## ordered CdS<sub>0.5</sub>Se<sub>0.5</sub> [R3m], (11-20) facet, film thickness 4.2 Å
HSE06@PBE results
CBM depth below vacuum: 3.6 eV

## ordered Cs<sub>0.25</sub>K<sub>0.75</sub>Cl [R-3m], (11-20) facet, film thickness 9.2 Å
PBE results
ionization energy: 5.7 eV

## cesium tin(IV) iodide [Fm-3m], (1 1 1) facet, film thickness 20.0 Å
PBEsol results
surface energy σ: 0.1 J/m^2

## YGaAlN<sub>3</sub> [P2<sub>1</sub>], (1 0 0) facet, film thickness 15.3 Å
HSE06@PBE results
ionization energy: 4.6 eV